Crystal; Space group; System; experiment; Functional; Result
TlPaO3; Pm-3m, No. 221; -; -; r2SCAN; volume 17 Å³ per atom
delafossite CuCoO2; R-3m; -; -; r2SCAN; bulk modulus B 206 GPa
Cu2SeO4; P2_13, No. 198; temperature: 300; -; Boltzmann equation in PET-MAD, on a structure that the potential relaxed and DFT didn't; "average κL at 300 K (MLIP, BTE) 0.86 W m-1 K-1; lattice thermal conductivity (LTC) along the highest-LTC direction, MLFF-based BTE, 300 K 0.86 W m-1 K-1; smallest eigenvalue of κ_lat (ML potential, phonon BTE, T = 300 K) 0.86 W m-1 K-1; ratio of κL along the most conductive direction to that along the least conductive at 300 K (Boltzmann transport, ML interatomic potential) 1.00; orientation-averaged phonon thermal conductivity at 300 K excluding phonon-isotope scattering (BTE with MLIP force constants) 0.86 W m-1 K-1; phonon ⟨Γ/ω⟩ at 300 K (MLIP, BTE) 5.70 %"
CsNa3Ga4Sb16; Pm, No. 6; temperature: 600, bands: hse06, carriers: electrons, doping: 19; -; r2SCAN's bands fitted to HSE06's (with spin-orbit coupling); HSE06+SOC band gap of the bands used 0.63 eV
thorium oxide telluride; P4/nmm, No. 129; no spin; -; r2SCAN; formation energy from the elements -2.9 eV per atom
Nb2MoTc2; P4mm; -; -; r2SCAN; bulk modulus B 255 GPa
Mg8Ni3Mn2O13(13-2) surface; P1, No. 1; -; -; r2SCAN+U; specific surface energy 1.0 J m-2
palladium diselenide; C2/c, No. 15; -; PdSe2 (orthorhombic, Pbca): band gap = 0.4 eV (polycrystal, thermal gap, p-type); HSE06; "calculated minimum direct energy gap 0.75 eV; calculated band gap with SOC 0.70 eV"
GeTeS2; Pbcm, No. 57; -; -; r2SCAN+rVV10; formation energy from the elements -0.2 eV per atom
LiTiWCo2As3; P3m1; -; -; r2SCAN; "shear elastic modulus 39 GPa; elastic modulus 101 GPa"
BeAl2O4; R-3; (11-20) surface; -; r2SCAN; specific surface energy 1.7 J m-2
NiPtO2; Pmmm, No. 47; temperature: 300; -; Boltzmann equation in PET-MAD, on a structure that the potential relaxed and DFT didn't; "average κL at 300 K (MLIP, BTE) 119.16 W m-1 K-1; lattice thermal conductivity (LTC) along the highest-LTC direction, MLFF-based BTE, 300 K 143.15 W m-1 K-1; smallest eigenvalue of κ_lat (ML potential, phonon BTE, T = 300 K) 92.51 W m-1 K-1; ratio of κL along the most conductive direction to that along the least conductive at 300 K (Boltzmann transport, ML interatomic potential) 1.55; orientation-averaged phonon thermal conductivity at 300 K excluding phonon-isotope scattering (BTE with MLIP force constants) 129.19 W m-1 K-1; phonon ⟨Γ/ω⟩ at 300 K (MLIP, BTE) 0.33 %"